{"compound": "yttrium oxytelluride (100)", "space_group": "I4/mmm, No. 139", "system": "7.8 Å film", "method": "DFT-HSE06", "IP [eV]": 3.32}